Formula, System, Method, Remark, Result
"amorphous WO3 with an OH density of 4.1 nm⁻², as a model of native W oxide", "reaction O-H* + Mo(MeCp)(CO)2(NO) → O-Mo(CO)2(NO)* + MeCpH (Mo(MeCp)(CO)2(NO) = dicarbonyl(methylcyclopentadienyl)(nitrosyl)molybdenum), supercell area of 1.46 nm²", HSE06-D3(BJ)//r2SCAN+rVV10, r2SCAN+rVV10 missed its lab check on barriers; a lower path may exist; one patch of a glass that a learned potential made, reaction barrier from the adsorbed state 0.69 eV; ETS relative to the separated reactants -0.06 eV
amorphous Al2O3 with 7.2 OH/nm² after ruthenocene reacts as O-H* + RuCp2 → O-Ru(C5H5)* + CpH, "reaction Ru(C5H5)* + H2 → RuH(C5H5)* + H* (with that H on an atom that held the fragment), supercell area of 1.11 nm²", rev-vdW-DF2//r2SCAN+rVV10, not checked against measurements; a bond of the adsorbed molecule is much longer than in the gas; one patch of a glass that a learned potential made; the slab has a lower form, reaction barrier from the adsorbed state 1.00 eV
a-HfO2 (F coverage: 6.7 nm⁻²), "reaction HfCl4 → HfCl3* + Cl*, supercell area of 1.19 nm²", rev-vdW-DF2//r2SCAN+rVV10, r2SCAN+rVV10 missed its lab check on barriers; a lower path may exist; an unconfirmed saddle; includes a rearrangement of the surface; one patch of a glass that a learned potential made; the saddle may be that of another motion; the slab has a lower form, reaction barrier from the adsorbed state 0.50 eV
"methylated amorphous SiO2 (a model of SiOCH), with 2.8 Si-CH3 and 1.4 OH per nm², carrying the product of O-H* + MoCp2H2 → O-MoH2(C5H5)* + CpH", "reaction MoH2(C5H5)* + H2 → MoH3(C5H5)* + H* (with that H on an atom that held the fragment), supercell area of 1.45 nm²", rev-vdW-DF2//r2SCAN+rVV10, not checked against measurements; one patch of a glass that a learned potential made; the slab may have a lower form, "reaction barrier from the adsorbed state 1.49 eV; ETS relative to the separated reactants 1.26 eV; ΔE, separated reactants → adsorbed products 1.20 eV"